TaAg₂Ga₃ (space group #99) | SOGGA11 | calculated band gap 0.00 eV
MgZn₂SSe₂ (space group #8) | PET-MAD-S 1.6 (machine-learned potential) | bulk modulus K 60 GPa
Ta2CrMn (space group P4/mmm) | GGA-PBEsol | elastic stiffness c13 149.7 GPa | elastic stiffness c33 444.0 GPa | elastic stiffness c44 73.55 GPa | Hill-averaged Poisson ratio 0.329 | longitudinal sound velocity v_l (polycrystalline) 5.217 km/s | isotropic aggregate V_S 2.634 km/s
ScPdIn₂ (space group #123) | vdW-DF3-opt1 | avg. Fermi velocity v_F 3.985 10⁵ m/s
AgCu2Al3 (space group P-3m1) | GGA-PBEsol (remark: without LO-TO splitting) | highest optical phonon frequency at Γ 304 cm-1
LiCdPS₄ (space group #82), fixed LiCdPSe₄ cell | r²SCAN | calculated minimum vertical band gap 3.381 eV
AgKH₂ (space group #160) | vdW-DF3-opt2 | lowest optical phonon frequency at Γ (imaginary shown as negative) -506.4 cm-1
Cu₆SnWS₈ (space group #216) | r²SCAN | density 4.948 g/cm³ | mean nearest-neighbour distance 2.294 Å | length of lattice vector a 10.81 Å | mean nearest-neighbour (NN) distance of sulfur for a coordination number of 4 2.320 Å [experimental value: density = 4.934 g/cm³ (kiddcreekite, cubic, calculated from X-ray cell), a = 10.856 Å (kiddcreekite, X-ray diffraction)]
MgZn₄S₄Se (space group #160) | r²SCAN | density 3.942 g/cm³ | mean nearest-neighbour distance 2.362 Å | length of lattice vector a 3.876 Å | c 47.89 Å | mean distance d_avg of the 4 nearest atoms from the Mg site 2.471 Å
MoNi3 (space group Pm-3n) | HSE | VRH shear modulus G 65.61 GPa | VRH Young's modulus 181.2 GPa | elastic stiffness c11 483.5 GPa | elastic stiffness c12 137.0 GPa | elastic stiffness c44 29.53 GPa | Hill-averaged Poisson ratio 0.380
Sr₂YScAg₄Zn₂ (space group #21) | r²SCAN | lowest optical phonon frequency at Γ (imaginary shown as negative) 21.77 cm-1
AsSeI (space group #11) | DFT-LDA | conduction-band effective mass 0.18 m_0
Ga₃AlN₂P₂ (space group #8), +0.75% strain applied along the [010] axis | PET-OMat-S+D3(BJ) (machine-learned potential) | strain-induced change in total energy 0.509 meV per atom | axial stress under uniaxial loading (tensile positive) 1.471 GPa
MgNb₂Ni₃ (space group #123), -0.8% equibiaxial strain in (001) | r²SCAN | atomic volume 13.8 Å³ per atom
MgZr₃ (space group #63) | GGA-PBEsol | Debye characteristic temperature from elastic data 248.0 K
Ga₂NP (space group #160), +3% equibiaxial strain in (0001) | BEEF-vdW (remark: without LO-TO splitting) | highest optical phonon frequency at Γ 588 cm-1
TiTa4 (space group R-3m), -2.4% biaxial strain in the (0001) plane | PBEsol+DMFT | maximum PM-phase persistent d-shell moment 0.261 μ_B | largest equal-time local magnetic moment of any d shell 1.624 μ_B | QP mass enhancement 1.072
AlBNP (space group Pmm2), +2.4% uniaxial strain along [001] | DFT-LDA | electronic DOS in a window of about ±0.2 eV centered on the Fermi energy 0.179 states/eV per atom | avg. Fermi velocity v_F 8.056 10⁵ m/s | strain-induced change in total energy 3.846 meV per atom | axial stress under uniaxial loading (tensile positive) 4.554 GPa
Ti2Pt2PbSi (space group R3m) | r²SCAN | conduction-band effective mass 1.78 m_0
lanthanum yttrium oxide (LaYO₃) (space group #11) | HSE | calculated band gap 4.31 eV
LaAgAu₃In (space group #160) | MACE-MPA-0 (machine-learned potential) (remark: doubtful: the cell and its end members may not have kept one structure) | formation energy referenced to the F4̄3m phases of LaAg₄In and LaAu₄In -19.78 meV per atom
BaHBr₂ (space group #10) | HSE | calculated band gap 5.79 eV
Ca6AlPbO2 (space group Fm-3m) | SG4 | electronic DOS in a window of about ±0.4 eV centered on the Fermi energy 0.514 states/eV per atom | VRH shear modulus G 32.72 GPa | VRH Young's modulus 81.86 GPa | maximum phonon frequency at Γ (simulation cell) 327.9 cm-1 | formation energy referenced to the Pm3̄m phases of Ca₃AlO and Ca₃PbO 11.37 meV per atom | Hill-averaged Poisson ratio 0.251
calcite CaCO3 (space group R-3c), at 16 GPa | HSE06+BSE | E_b (lowest direct exciton) 2.850 eV | first bright exciton energy E_X 6.185 eV | refractive index at 589 nm including excitonic effects 1.766 [experimental value: CaCO3 (R-3c) at ambient pressure: refractive index = 1.59 (powder, mean index)]